DFT results

Formula & Theory & Nearest Ni neighbor distance in the transition-state geometry of the most favorable hop [Å] & Adatom height at the transition state of the easiest hop, relative to the clean surface's outermost atom [Å] & Bader partial charge at the lowest-barrier hop's transition state [e] & Adatom local spin magnetic moment, magnitude, by Hirshfeld analysis at the saddle of the minimum-barrier hop [μ_B] \\
\hline
isolated Cu adatom on Ni(100) & RPBE & 2.34 & 1.91 & 0.05 & 0.03 \\